Task: estimate the DFT-r2SCAN result for a C vacancy complexed with Ge replacing Si (V_C–Ge_Si) in 4H-silicon carbide (P63mc) (hexagonal (h) Si site and quasicubic (k) C site, spin moment 0 μB (q = 0) and 1 μB (q = -1), metastable at q = -1) (remark: such barriers missed their lab check, and real ones can be far lower).
Answer: classical activation energy for electron capture at charge 0, from the CC diagram 0.00 eV, Marcus activation energy for electron capture by the defect in charge state 0 0.01 eV and hole capture barrier from Marcus theory (initial charge state -1) 1.40 eV

Task: estimate the r²SCAN on r²SCAN+rVV10 geometries result for an O atom (in C5H7O2; bonded to C, and to Al of the surface; accepting an H bond from O; one of 2 alike) of reacted acetylacetone (enol) (split into C5H7O2 (on Al) and H (on O)) on clean (1-102)-oriented α-Al2O3 surface (adsorbed at an areal density of 0.82/nm²) (remark: other products may be lower).
Answer: ground-state partial charge on O from Bader analysis -1.35 e, q_Bader(O) with the core hole (hole charge included) -0.79 e, extra electrons in the adsorbate's Bader volumes with the core hole relative to the ground state (overestimate of charge transfer) 0.13 and highest minus lowest initial-state O 1s core-level shift (CLS) among like atoms 0.24 eV

Q: What does DFT-HSE06 give for polar orthorhombic (Pca21) ZrO2 with Zn on 6.25% of the cation sites and Mo on 6.25% of the cation sites (stress-free, one Zr28Zn2Mo2O64 SQS, monodomain, 1 = long axis, 3 = polarization direction with fluorite as the nonpolar reference) (remark: not checked against measurements)?
A: The C44 is 74 GPa, the C55 is 51 GPa and the C66 is 83 GPa.

Task: estimate the PBEsol on HSE06 geometries result for H at an interstitial site complexed with a Ga vacancy (H_i–V_Ga) in gallium phosphide (GaP) (charge -1, spin 1/2, about Cs symmetry, nucleus: H with 1 P at 1.42 Å, part of the defect, 2.98 Å from the atom with the most spin).
Answer: ¹H isotropic hyperfine coupling constant 0.09 MHz, ¹H dipolar hyperfine coupling T (A∥ = a_iso + 2T) 1.61 MHz and Voronoi atomic spin population ρ 0.017 electrons

Task: estimate the LAK ΔSCF on r²SCAN geometries result for a Zn atom (neighbours O at 1.96, 2.04, 2.08, 2.22 and 2.26 Å; nearest metal In at 2.99 Å; 1.74 Å from the defect) at an O vacancy (charge +2; the missing O was bonded to 2 In and 1 Zn; nearest metals Zn at 1.7 Å, In at 2.5 Å, In at 2.6 Å, In at 3.4 Å and In at 3.5 Å) in a-InGaZnO (In:Ga:Zn = 10:1:1) (remark: not checked against measurements; a learned potential made the glass; without the cell's charged background, about 0.2 eV higher per unit of positive charge).
Answer: Zn 2p chemical shift in binding energy, referenced to the average of all Zn sites in the defect-free film 0.67 eV

Task: estimate the PBEsol ΔSCF on r²SCAN+rVV10 geometries result for an Al atom (in C4H10Al; bonded to 2 C, and to 2 O of the surface) of the adsorbed product of the step O-H* + AlEt3 → O-AlEt2* + C2H6 on hydroxylated monoclinic ZrO2(001), with 7.5 bridging OH per nm² (coverage 0.93 per nm²) (remark: not checked against measurements; the product may have lower forms).
Answer: ΔEB(Al 2p3/2) vs. gas-phase Al(C2H5)3 (Al bonded to 3 C) -1.63 eV

Task: estimate the DFT-r2SCAN result for an In atom (bonded to 6 O at 2.07 to 2.44 Å) in amorphous indium-zinc oxide (2:1 In:Zn) (defect-free, melt-quenched sample 3) (remark: such values missed their lab check, which had only other elements; a learned potential made the glass).
Answer: C_Q (e²qQ/h) of ¹¹⁵In -178 MHz and EFG asymmetry parameter η 0.60

Task: estimate the DFT-r2SCAN result for vacancy-mediated Cd diffusion in hafnium nitride (HfN) (Fm-3m) (Hf-substitutional, in a pair with V_Hf, rich limits at Δμi = 0 or zero vacancy formation energy, whichever is reached first, without other compounds) (remark: this method missed its lab check; diffusion in real samples may be far faster).
Answer: Hf-rich activation energy for diffusion via equilibrium vacancies 5.21 eV and N-rich activation energy for diffusion via equilibrium vacancies 4.32 eV

Q: What does harmonic transition-state theory on rev-vdW-DF2 give for the conversion of adsorbed RuF2 and adsorbed hydrogen into adsorbed RuF and adsorbed HF on Al/Ru-terminated RuAl(110) (remark: this method missed its lab check on barriers; the saddle is only one stage's, and another may be higher; DFT didn't follow the whole path)?
A: The log10 of the forward rate coefficient in s⁻¹ per surface site at 200 °C, for unit coverages of the reactants is -3.0, the log10 of the forward rate coefficient in s⁻¹ per surface site at 300 °C, for unit coverages of the reactants is 0.1, the log10 of the forward rate coefficient in s⁻¹ per surface site at 400 °C, for unit coverages of the reactants is 2.2 and the base-10 logarithm of the per-site reverse rate constant in s⁻¹ at 300 °C and unit coverages is 7.8.

Q: What does r²SCAN-D4/SMD//B3LYP-D4 give for the aqueous-phase hydrolysis of the Mo-O linkage by H3O⁺ in the MoO2(OH)-OMoO2OH cluster representing MoO3 (no added explicit water, 1 mol L⁻¹ etchant, hydrolytic cleavage path) (remark: this method missed its lab check; includes the metal's uptake of water; the metal may hold too few waters; with so few waters the separated reactants lie too high, so the etchant seems too reactive; forms with a further bridge, which can be much lower, were left out)?
A: The reactant-complex free energy at 25 °C, referenced to the free reactants is -1.7 kJ/mol and the ΔG(separated reactants → product complex) at 25 °C is 47.0 kJ/mol.

Task: estimate the PBEsol on HSE06 geometries result for N replacing O complexed with Mg replacing Hf (N_O–Mg_Hf) in monoclinic hafnium oxide (charge 0, spin 1/2, on the O site with 3 Hf at a mean 2.08 Å, about C1 symmetry, nucleus: Hf with 7 O at 2.05 to 2.25 Å, 3.02 Å from the atom with the most spin).
Answer: Voronoi atomic spin population ρ 0.008 electrons

Task: estimate the r²SCAN+rVV10//rev-vdW-DF2 result for NH2/NiAl(100) adlayer system with Al termination (A = 1.0 nm²) (remark: not checked against measurements; a forced packing, past saturation).
Answer: mean formation energy per adsorbate at 16.1 per nm², against NH3(g) and H2(g) -0.28 eV

Task: estimate the r²SCAN+rVV10 result for the band of the antisymmetric Si-O stretch of O bonded to two Si (one mode per cell) at the reacting site after the step O-H* + SiMe3(OEt) → O-SiMe2(OEt)* + CH4 on α-cristobalite SiO2(101) surface with 4.9 single silanol groups per nm² (simulation cell of 1.6 nm²) (remark: such values missed their lab check in r2SCAN+rVV10; the product may have lower forms).
Answer: harmonic frequency 1192 cm^-1 and harmonic frequency with H replaced by D 1192 cm^-1

Q: What does DFT-PBEsol give for the step along [010] on the (100) surface of Ni (Fm-3m) (unreconstructed, one layer high, from the vicinal (501) surface with terraces 8.7 Å wide)?
A: The relaxation-induced lowering of the step energy E_step per repeat unit along the edge is 58 meV, the number of extra broken bonds per step period relative to the terraces (2.94 Å cutoff) is 2, the step-edge repeat length is 3.46 Å and the height difference between adjacent terraces is 1.73 Å.

Q: What does DFT-r2SCAN give for an O atom (bonded to 1 In and 3 Zn; 3.63 Å from the defect) at an O vacancy (charge 0; the missing O was bonded to 1 In and 3 Zn; nearest metals Zn at 1.7 Å, Zn at 1.8 Å, In at 2.2 Å, Zn at 2.7 Å and In at 3.0 Å) in amorphous indium-zinc oxide (1:2 In:Zn) (remark: not checked against measurements; a learned potential made the glass; it may ionize in a larger cell; includes a lasting rearrangement of the glass; with the core hole its sign may differ)?
A: The O 1s binding energy shift in the initial-state approximation, relative to the O mean in the pristine film is -0.08 eV and the change in the atom's initial-state O 1s binding energy on introducing the defect is -0.10 eV.

Q: What does DFT-r2SCAN give for Ta solute at the Σ5(310)[001] STGB in bcc W (solute swapped for a W atom 1.2 Å from the plane of the boundary, one per 0.79 nm² of boundary area) (remark: this method missed its lab check)?
A: The energy change on moving the solute from a substitutional site in bulk W to the segregation site is 0.11 eV.

Task: estimate the BEEF-vdW on rev-vdW-DF2 geometries result for an ordered monolayer of the sulfonic acid C12H26O3S (R-SO3H → RSO3* + ½ H2, R = dodecyl) on bare Ta(110) substrate (molecules packed at 3.72 per nm², 2 to a cell) (remark: this kind of calculation missed its lab check; such changes were mostly too negative).
Answer: work function change upon coating -2.66 eV

Q: What does HSE06 on r²SCAN+rVV10 geometries give for Al-doped antipolar orthorhombic Pbca ZrO2 with 12.5% Al on the cation sites and 3.12% charge-compensating O vacancies on the O sites (Zr28Al4O62 SQS supercell, one configuration, matched to the polar phase's (111) plane at -2% biaxial strain, own lowest-energy orientation) (remark: not checked against measurements)?
A: The theoretical band gap (counting any defect levels) is 5.16 eV.

Q: What does r²SCAN ΔSCF give for Os replacing Si (Os_Si) in zinc-blende SiGe (an ordered alloy, charge 0, atom: Ge with 1 Os at 2.38 Å and 3 Si at 2.41 to 2.42 Å, 2.4 Å from the defect) (remark: such values missed their lab check; metastable, as the same atoms form a lower defect; one k-point can split like atoms by about 0.3 eV)?
A: The Ge 2p binding energy shift with respect to the pristine bulk is -0.28 eV, the Ge 2p initial-state CLS vs. defect-free bulk is -0.24 eV and the final-state contribution to the Ge 2p core-level shift relative to the perfect crystal is -0.04 eV.

Q: What does DFT-r2SCAN give for an O atom (bonded to 2 In and 2 Ga at 1.89 to 2.48 Å) in a-InGaZnO (In:Ga:Zn = 2:1:2) (defect-free, melt-quenched sample 7) (remark: such values missed their lab check; a learned potential made the glass)?
A: The NQCC C_Q for ¹⁷O is 1.93 MHz and the EFG asymmetry parameter η is 0.45.

Q: What does optB88-vdW//rev-vdW-DF2 give for the reaction hfac* + O* → CF3C(O)CC(CF3)O* + OH* on Ir(100) (hfac: hexafluoroacetylacetonate) (remark: the same calculation in rev-vdW-DF2 missed its lab check; the barrier may be too low, as DFT didn't follow the whole path)?
A: The activation barrier from reactants adsorbed at infinite separation is 1.02 eV.

Q: What does DFT-r2SCAN give for a Ge dangling bond (backed by two Ge and one Si) with added F near the interface of SiO2 on relaxed Si0.25Ge0.75(001) (depth in Si0.25Ge0.75 = 0.5 Å, relative to interface 2) (remark: one site in one model; the site was built around H, so may be tight; a lower structure may be missing; not checked against measurements)?
A: The E_pass (vs. F2 molecules, EF at Si0.25Ge0.75 midgap, exothermic if negative) is -3.83 eV and the passivation energy using HF, liberating 1/2 H2, negative when exothermic, with EF at gap centre of Si0.25Ge0.75 is -1.01 eV.

Q: What does HISS give for an In dangling bond (backed by two P and one O) with added OH near the interface of HfO2 on In-terminated InP(001) (1.0 Å into the InP from interface 2, the lower cation-terminated (001) face of InP against HfO2) (remark: one site in one model; the site was built around H, so may be tight; a lower structure may be missing; the passivant also bonds to other atoms; its depth differs with its charge; not checked against measurements)?
A: The OH removal energy to a free OH radical with EF at the InP valence-band maximum is 1.59 eV, the OH binding energy vs. the free radical, positive when bound, EF at InP mid-gap is 2.44 eV and the OH dissociation energy to the free OH radical, Fermi level at the conduction-band edge of InP is 3.29 eV.

Q: What does DD-r²SCAN give for substitutional Te complexed with substitutional Sn (Te_Si–Sn_Si) in silicon (Si) (M_tot = 1 μ_B at q = +1, M_tot = 0 μ_B at q = 0) (remark: depends on the cell's size)?
A: The (+/0) defect level above the top of the valence band is 0.99 eV and the (+/0) defect level below the bottom of the conduction band is 0.15 eV.